First-principles data

r2SCAN meta-GGA predicts that an O atom (bonded to 1 Ga and 2 Zn at 1.82 to 1.88 Å) in low-density non-crystalline InGaZnO₄ (mass density 5.24 g/cm³) (pristine structure from quench run 1) (remark: such values missed their lab check; a learned potential made the glass) has a quadrupole coupling C_Q of ¹⁷O of 4.76 MHz and a field-gradient asymmetry η of 0.14.
r2SCAN meta-GGA predicts that an O atom (bonded to 3 In and 1 Zn; 2.64 Å from the defect) at interstitial H (charge -1; as a hydroxyl; nearest metals Ga at 2.3 Å, Zn at 2.4 Å, Zn at 2.5 Å, Ga at 2.6 Å and In at 2.8 Å) in a-InGaZnO (In:Ga:Zn = 1:1:2) (remark: such values missed their lab check; a learned potential made the glass; metals trap two of the electrons, and in HSE06 such forms are almost never as stable as charge +1; includes a lasting rearrangement of the glass) has a quadrupole coupling C_Q of ¹⁷O of -1.62 MHz and a field-gradient asymmetry η of 0.82.